Vacancy-assisted Cu migration in ScAl in Pm-3m, cubic (substitutional on the Sc site, paired with V_Sc) was studied in PBEsol on r2SCAN geometries (remark: the same calculation in r2SCAN missed its lab check; the whole cell distorts, so it may depend on the cell's size; may not be converged with the cell's size; an upper bound), where its activation energy of diffusion at a fixed vacancy concentration equals 1.60 eV.
Within r²SCAN, vacancy-assisted Ir migration in niobium carbide in Fm-3m, cubic (substitutional on the C site, paired with V_C) (remark: this method missed its lab check) is found to have an activation energy of diffusion at a fixed vacancy concentration of 2.73 eV.
Within PBEsol on r2SCAN geometries, vacancy-assisted W migration in trimolybdenum silicide in Pm-3n, cubic (substitutional on the Mo site, paired with V_Mo) (remark: the same calculation in r2SCAN missed its lab check; an upper bound) is found to have an activation energy of diffusion at a fixed vacancy concentration of 3.20 eV.
Within RPBE on r2SCAN geometries, Li migration by the vacancy mechanism in Nb2N in P-31m (on Nb's site, paired with a vacancy of Nb) (remark: the same calculation in r2SCAN missed its lab check) is found to have an activation energy of diffusion at a fixed vacancy concentration of 2.71 eV.
Within PBEsol on r2SCAN geometries, vacancy-assisted Rh migration in Ru2Al3 in I4/mmm, tetragonal (substitutional on the Ru site, paired with V_Ru) (remark: the same calculation in r2SCAN missed its lab check; an upper bound) is found to have an activation energy of diffusion at a fixed vacancy concentration of 3.15 eV.
Within r²SCAN, Ag migration by the vacancy mechanism in TaN in P-62m (on Ta's site, paired with a vacancy of Ta) (remark: this method missed its lab check; may not be converged with the cell's size) is found to have an activation energy of diffusion at a fixed vacancy concentration of 4.10 eV.
Within RPBE on r2SCAN geometries, vacancy-assisted Zn migration in titanium monosilicide in Pnma, orthorhombic (Si-site substitution plus Si vacancy, b < c < a cell convention) (remark: the same calculation in r2SCAN missed its lab check) is found to have an activation energy of diffusion at a fixed vacancy concentration of 2.78 eV.
Within r²SCAN, vacancy-assisted Ge migration in RuTi in Pm-3m, cubic (substitutional on the Ru site, paired with V_Ru) (remark: this method missed its lab check; an upper bound) is found to have an activation energy of diffusion at a fixed vacancy concentration of 4.07 eV.
Within RPBE on r2SCAN geometries, Sb migration by the vacancy mechanism in NiSi in Pnma (on Si's site, paired with a vacancy of Si, axes b < a < c) (remark: the same calculation in r2SCAN missed its lab check; an upper bound) is found to have an activation energy of diffusion at a fixed vacancy concentration of 0.89 eV.
Mo migration by the vacancy mechanism in PtAl2 in Fm-3m (on Al's site, paired with a vacancy of Al) was studied in r²SCAN (remark: this method missed its lab check), where its activation energy of diffusion at a fixed vacancy concentration equals 1.31 eV.
Within PBEsol on r2SCAN geometries, Ge migration by the vacancy mechanism in Ni2Al3 in P-3m1 (on Al's site, paired with a vacancy of Al) (remark: the same calculation in r2SCAN missed its lab check; an upper bound) is found to have an activation energy of diffusion at a fixed vacancy concentration of 0.52 eV.
Within RPBE on r2SCAN geometries, vacancy-assisted Pd migration in tungsten carbide in P-6m2, hexagonal (substitutional on the C site, paired with V_C) (remark: the same calculation in r2SCAN missed its lab check; an upper bound) is found to have an activation energy of diffusion at a fixed vacancy concentration of 2.77 eV.
Vacancy-assisted K migration in dimolybdenum carbide in Pbcn, orthorhombic (Mo-site substitution plus Mo vacancy, a < c < b cell convention) was studied in RPBE on r2SCAN geometries (remark: the same calculation in r2SCAN missed its lab check), where its activation energy of diffusion at a fixed vacancy concentration equals 2.08 eV.
Vacancy-assisted Co migration in palladium silicide in P-62m, hexagonal (substitutional on the Pd site, paired with V_Pd) was studied in r²SCAN (remark: this method missed its lab check; a lower path may be missing), where its activation energy of diffusion at a fixed vacancy concentration equals 0.98 eV.
Within r²SCAN, Cd migration by the vacancy mechanism in OsAl in Pm-3m (on Os's site, paired with a vacancy of Os) (remark: this method missed its lab check; an upper bound) is found to have an activation energy of diffusion at a fixed vacancy concentration of 2.79 eV.
Within r²SCAN, Mn migration by the vacancy mechanism in IrAl in Pm-3m (on Al's site, paired with a vacancy of Al) (remark: this method missed its lab check; the ideal crystal is unstable in this method) is found to have an activation energy of diffusion at a fixed vacancy concentration of 3.16 eV.
Vacancy-assisted Sb migration in niobium trialuminide in I4/mmm, tetragonal (substitutional on the Al site, paired with V_Al) was studied in optB86b-vdW on r2SCAN geometries (remark: the same calculation in r2SCAN missed its lab check), where its activation energy of diffusion at a fixed vacancy concentration equals 0.27 eV.
Vacancy-assisted Ir migration in purple plague in Fm-3m, cubic (substitutional on the Al site, paired with V_Al) was studied in RPBE on r2SCAN geometries (remark: the same calculation in r2SCAN missed its lab check), where its activation energy of diffusion at a fixed vacancy concentration equals 0.52 eV.
Vacancy-assisted W migration in tantalum diboride in P6/mmm, hexagonal (substitutional on the Ta site, paired with V_Ta) was studied in RPBE on r2SCAN geometries (remark: the same calculation in r2SCAN missed its lab check), where its activation energy of diffusion at a fixed vacancy concentration equals 5.33 eV.
Within optB86b-vdW on r2SCAN geometries, vacancy-assisted Re migration in ditungsten carbide in P-31m, trigonal (substitutional on the W site, paired with V_W) (remark: the same calculation in r2SCAN missed its lab check) is found to have an activation energy of diffusion at a fixed vacancy concentration of 2.45 eV.
Within r²SCAN, vacancy-assisted Ru migration in zirconium disilicide in Cmcm, orthorhombic (substitutional on the Zr site, bound to V_Zr, lattice parameters c < a < b) (remark: this method missed its lab check) is found to have an activation energy of diffusion at a fixed vacancy concentration of 3.49 eV.
Within r²SCAN, vacancy-assisted Ga migration in ditantalum nitride in P-31m, trigonal (substitutional on the Ta site, paired with V_Ta) (remark: this method missed its lab check) is found to have an activation energy of diffusion at a fixed vacancy concentration of 3.20 eV.
Vacancy-assisted Bi migration in cobalt disilicide in Fm-3m, cubic (substitutional on the Si site, paired with V_Si) was studied in optB86b-vdW on r2SCAN geometries (remark: the same calculation in r2SCAN missed its lab check), where its activation energy of diffusion at a fixed vacancy concentration equals 0.38 eV.
Fe migration by the vacancy mechanism in RhAl in Pm-3m (on Al's site, paired with a vacancy of Al) was studied in optB86b-vdW on r2SCAN geometries (remark: the same calculation in r2SCAN missed its lab check), where its activation energy of diffusion at a fixed vacancy concentration equals 2.57 eV.
Within PBEsol on r2SCAN geometries, vacancy-assisted Fe migration in hafnium carbide in Fm-3m, cubic (substitutional on the C site, paired with V_C) (remark: the same calculation in r2SCAN missed its lab check) is found to have an activation energy of diffusion at a fixed vacancy concentration of 1.97 eV.
Vacancy-assisted Bi migration in molybdenum mononitride in Pnma, orthorhombic (Mo-site substitution plus Mo vacancy, b < c < a cell convention) was studied in PBEsol on r2SCAN geometries (remark: the same calculation in r2SCAN missed its lab check; the perfect host can distort, which makes this less sure; a structure wasn't relaxed in its final electronic state), where its activation energy of diffusion at a fixed vacancy concentration equals 2.19 eV.
W migration by the vacancy mechanism in NbB2 in P6/mmm (on Nb's site, paired with a vacancy of Nb) was studied in optB86b-vdW on r2SCAN geometries (remark: the same calculation in r2SCAN missed its lab check), where its activation energy of diffusion at a fixed vacancy concentration equals 5.51 eV.
Vacancy-assisted Au migration in ruthenium monosilicide in Pm-3m, cubic (substitutional on the Si site, paired with V_Si) was studied in RPBE on r2SCAN geometries (remark: the same calculation in r2SCAN missed its lab check; may not be converged with the cell's size), where its activation energy of diffusion at a fixed vacancy concentration equals 2.00 eV.
Within r²SCAN, vacancy-assisted La migration in ruthenium aluminide in Pm-3m, cubic (starting from an La_Ru–V_Ru pair, whose minimum-energy arrangement puts La on the Al sublattice) (remark: this method missed its lab check; an upper bound) is found to have an activation energy of diffusion at a fixed vacancy concentration of 1.91 eV.
Within r²SCAN, Ru migration by the vacancy mechanism in TiAl3 in I4/mmm (starting from Ru on Al's site and a vacancy of Al, whose lowest pair has Ru moved to Ti's site) (remark: this method missed its lab check; an upper bound) is found to have an activation energy of diffusion at a fixed vacancy concentration of 0.86 eV.
Vacancy-assisted Y migration in molybdenum disilicide in I4/mmm, tetragonal (substitutional on the Mo site, paired with V_Mo) was studied in RPBE on r2SCAN geometries (remark: the same calculation in r2SCAN missed its lab check; may not be converged with the cell's size; an upper bound), where its activation energy of diffusion at a fixed vacancy concentration equals 4.99 eV.
Within r²SCAN, vacancy-assisted In migration in nickel disilicide in Fm-3m, cubic (substitutional on the Si site, paired with V_Si) (remark: this method missed its lab check; an upper bound) is found to have an activation energy of diffusion at a fixed vacancy concentration of 1.20 eV.